Within r2SCAN, Cu3PS4 (Pmn21) is found to have a refractive index for light polarized along the a axis of 2.912, a refractive index for polarisation parallel to the b-axis of 2.919 and a refractive index for light polarized along the c axis of 2.995.